Simulation summary

Crystal  Functional  Remark  Electron barrier [eV]  Hole barrier [eV]
Fe3Ge contact on AlGaN2(0001)  r²SCAN with HSE06 band edges  this method failed its lab check  1.94  2.24
Pm-3m Ni3Ge(100) on P-1 HfZrO4(001) [baddeleyite (001)]  r²SCAN+rVV10 with HSE06 band edges  this method failed a lab check: a barrier's change between two metals on one substrate  1.71  3.65
TiIr contact on ZnSe(110)  r²SCAN with HSE06 band edges  this method failed its lab check  0.85  1.44
NbRh on Cd2SeTe(001)  r²SCAN with HSE06 band edges  this method failed its lab check  0.48  0.61